Computed values

wurtzite boron nitride, (11-20)-oriented surface, 5.1 Å thick film by DFT (PBEsol) -> ionization potential (IP) 6.62 eV
Ti-Ta-Ru compound TiTaRu$_{2}$ (P4/mmm), (110)-oriented surface, 4.3 Å thick film by DFT (PBEsol) -> mean nearest-neighbour distance 2.544 Å, slab thickness d between the centres of the outermost atoms 2.168 Å, shortest interatomic distance 2.540 Å
SnSi3 (C2/m) by r2SCAN meta-GGA -> lattice parameter a 13.31 Å, unit-cell parameter b 4.036 Å, c-axis length 7.032 Å, density 3.621 g/cm^3, mean nearest-neighbour distance 2.405 Å, lattice parameter β (conventional cell) 99.77 deg
scandium diboride (ScB$_{2}$), (11-20) film, around 11 Å in thickness by DFT-LDA -> E$_{vac}$ − E$_{F}$ 3.93 eV
PdNiGe2 (Pmn21), (100) surface, 5.3 Å film by r2SCAN meta-GGA -> DOS near E$_{F}$ (about ±0.2 eV) 0.425 states/eV per atom
scandium orthoaluminate (ScAlO$_{3}$) (C2/m), (100)-oriented surface, 6.2 Å thick film by MACE-MPA-0 (machine-learned potential) -> specific surface energy 0.47 J/m2
MoVS4 (P-6m2), Fe substituting for Mo, 1 in 4 by PBE+D3(BJ) -> DOS near E$_{F}$ (about ±0.4 eV) 0.469 states/eV per atom, spin polarization near the Fermi level 6.20 %, net spin magnetization integrated over the cell 3.784 μB, largest local magnetic moment (spin contribution) 1.158 μB
ordered PbS$_{0.8}$Se$_{0.2}$ (Immm), (010)-oriented surface, 5.9 Å thick film by DFT (PBEsol) -> ionization potential (IP) 4.35 eV
NbSiC$_{2}$ (P3m1), substitutional Sc on the Nb site (site 2 of 2), 1 in every 8 substituted by DFT-LDA (remark: doubtful: it includes the strain energy of another functional's geometry) -> substitution energy -0.18 eV
ordered Ta$_{0.5}$Nb$_{0.5}$Cr$_{2}$ (F-43m), substitutional Zr on the Ta site, 1 in every 4 substituted by optB88-vdW -> substitution energy 0.16 eV
ordered Ta$_{0.5}$Nb$_{0.5}$P (Pmm2), substitutional S on the P site (next to 2 Nb and 4 Ta), 25% S-doped by PW91 (remark: doubtful: the average over energy may be far from the value at the Fermi level itself, and can even change the other way) -> DOS near E$_{F}$ (about ±0.4 eV) 0.307 states/eV per atom
Fe-Ni compound Fe$_{4}$Ni (C2/m), (100)-oriented surface, 5.7 Å thick film by DFT (PBEsol) -> DOS near E$_{F}$ (about ±0.2 eV) 1.080 states/eV per atom, spin polarization near the Fermi level -57.59 %, largest local magnetic moment (spin contribution) 2.758 μB